With PET-MAD-S 1.6 (machine-learned potential), we obtain for InGa2N3 in Imm2 (+2% biaxial strain in the (100) plane, other dimensions held) a strain energy of 12.74 meV/atom and an avg. in-plane stress (+ = tension) of 7.713 GPa.
Calculations on NaHS in I4/m ((001) biaxial strain, ε = +1.2%) with DFT (PBEsol) yield a strain energy of 0.765 meV/atom and an avg. in-plane stress (+ = tension) of 0.593 GPa.
Calculations on Cs3RbLi2P2 in Pm (-1.5% uniaxial deformation along [100]) with r2SCAN meta-GGA yield a strain energy of 0.178 meV/atom and a uniaxial stress (tension positive) of -0.116 GPa.
With DFT (PBEsol), we obtain for ZnTe in P6_422 (under uniaxial strain of +2.25% in the [0001] direction, other dimensions fixed) a strain energy of 3.668 meV/atom and a uniaxial stress (tension positive) of 2.051 GPa.
Calculations on open-framework Si (Si24) in Cmcm ((010) biaxial strain, ε = -1%) with DFT (PBEsol) yield a strain energy of 2.387 meV/atom and an avg. in-plane stress (+ = tension) of -1.748 GPa.
With HSE06+D3(BJ), we obtain for Pt3TeS5 in Cm (+3% uniaxial strain along [010], other dimensions held) a strain energy of 11.89 meV/atom and a uniaxial stress (tension positive) of 6.791 GPa.
With r2SCAN+rVV10+SOC, we obtain for CsAg2RhF6 in R-3 (-0.8% uniaxial strain along [11-20]) a strain energy of 0.081 meV/atom and a uniaxial stress (tension positive) of -0.202 GPa.
Calculations on CdBe4S2Se3 in Imm2 (-1.5% uniaxial deformation along [010]) with SCAN+rVV10 yield a strain energy of 1.653 meV/atom and a uniaxial stress (tension positive) of -1.948 GPa.
Calculations on scheelite-type YVO4 in I41/a (-3% biaxial strain in the (100) plane) with DFT (PBEsol) yield a strain energy of 14.52 meV/atom and an avg. in-plane stress (+ = tension) of -6.661 GPa.
Calculations on ZnSe in P3m1 (under biaxial strain of +3% in the (0001) plane, other dimensions fixed) with PET-OMAD-S (machine-learned potential) yield a strain energy of 17.47 meV/atom and an avg. in-plane stress (+ = tension) of 3.905 GPa.
Calculations on CrAs2 in C2/m (under uniaxial strain of +4.5% in the [001] direction, other dimensions fixed) with PET-OMat-S (machine-learned potential) yield a strain energy of 21.29 meV/atom and a uniaxial stress (tension positive) of 9.093 GPa.
With PET-MAD-S 1.6 (machine-learned potential), we obtain for ZnHfN2 in P3m1 (+3% uniaxial deformation along [0001]) a strain energy of 11.52 meV/atom and a uniaxial stress (tension positive) of 10.36 GPa.
Calculations on Mg2Sn2P3As in C2 (+2.25% biaxial strain in the (001) plane) with PBEsol+D3(BJ) yield a strain energy of 6.800 meV/atom and an avg. in-plane stress (+ = tension) of 1.940 GPa.
With r2SCAN+D3(BJ)-ATM, we obtain for Y2SiMoO8 in I-4 (+2.4% biaxial strain in the (001) plane, other dimensions held) a strain energy of 16.41 meV/atom and an avg. in-plane stress (+ = tension) of 8.916 GPa.
Calculations on ZrCu2Ga in Fm-3m (-1.5% uniaxial strain along [111]) with SevenNet-0 (machine-learned potential) yield a strain energy of 0.018 meV/atom and a uniaxial stress (tension positive) of -0.070 GPa.
Calculations on TiCu3 in Pmmn (-1.5% uniaxial strain along [100], other dimensions held) with PET-OMAD-S (machine-learned potential) yield a strain energy of 2.510 meV/atom and a uniaxial stress (tension positive) of -4.337 GPa.
With r2SCAN+rVV10, we obtain for WO3 in P-421m (-1.5% biaxial strain in the (100) plane) (remark: doubtful: the cells may differ in a second way, such as a distortion that only some of them made, so their differences needn't come from the stated change) a strain energy of -3.971 meV/atom.
With PET-MAD-S 1.6 (machine-learned potential), we obtain for RhSn2 in Fm-3m ((001) biaxial strain, ε = -1%) a strain energy of 1.791 meV/atom and an avg. in-plane stress (+ = tension) of -1.369 GPa.
With SevenNet-l3i5+D3(BJ) (machine-learned potential), we obtain for SO3 in P21/c (+4.5% shear strain between [001] and [010]) a strain energy of 0.523 meV/atom and a tangential stress of 0.279 GPa.
Calculations on MgHg2Zn3Te6 in P3m1 (-1.2% uniaxial strain along [0001]) with DFT (PBEsol) yield a strain energy of 0.953 meV/atom and a uniaxial stress (tension positive) of -0.820 GPa.
With r2SCAN meta-GGA, we obtain for pyrite-type GeN2 ((001) biaxial strain, ε = +1%) a strain energy of 3.192 meV/atom and an avg. in-plane stress (+ = tension) of 5.838 GPa.
Calculations on K2SrSnTe4 in I-42m (+0.75% uniaxial deformation along [100]) with r2SCAN meta-GGA yield a strain energy of 0.183 meV/atom and a uniaxial stress (tension positive) of 0.204 GPa.
Calculations on Cs3Ag2Cl2Br3 in I4/mmm (-1% uniaxial deformation along [110]) with DFT (PBEsol) yield a strain energy of 0.396 meV/atom and a uniaxial stress (tension positive) of -0.363 GPa.
Calculations on SiO2 in I-42d (+2% uniaxial deformation along [110]) with BKS (force field) (remark: doubtful) yield a strain energy of 1.743 meV/atom and a uniaxial stress (tension positive) of 1.700 GPa.